Computed values

compound & space group & theory & remark & result \\
\hline
InAl3P2Sb2 & Cm & SevenNet-0 (machine-learned potential) & - & lowest optical phonon frequency at Γ (imaginary shown as negative) 49.03 cm⁻¹ \\
Ni$_{3}$Au$_{3}$Pd$_{2}$ & C222 & PET-OMat-S (machine-learned potential) & - & formation energy from the elements 0.04 eV atom⁻¹ \\
VFe2Cu & I-4m2 & DFT-r2SCAN & doubtful & formation energy from the elements 0.05 eV atom⁻¹ \\
HfCo$_{3}$B & Pm-3m & MACE-MPA-0 (machine-learned potential) & - & arithmetic mean of the Voigt and Reuss shear moduli 101.5 GPa; modulus of elasticity (Hill average) 262.3 GPa; C11 406.0 GPa; C12 111.8 GPa; C44 78.93 GPa; VRH Poisson's ratio 0.292 \\